formula, space group, functional, specific surface energy [J/m2]
Mo2La2O9(001) surface, P1, r2SCAN+rVV10, 0.70